Computed values

bare Cu(111), reaction [C5H7O2]* + HfCp(NMe2)3 → NMe2* + [C5H7O2]Hf(C5H5)(NMe2)2* (HfCp(NMe2)3 = (cyclopentadienyl)tris(dimethylamido)hafnium) at a full inhibitor layer of acetylacetone (enol) (bound by Hacac → C5H7O2* + ½ H2; 2.7 per nm²), less one molecule per cell,, 1.48 nm² cell by r2SCAN+rVV10 (remark: an unconfirmed saddle) → QTAIM charge of the reacting Cu atom at the transition state 0.22 e, QTAIM charge of the reacting O atom at the transition state -1.27 e, QTAIM charge of the reacting Hf atom at the transition state 2.42 e, QTAIM charge of the reacting N atom at the transition state -1.07 e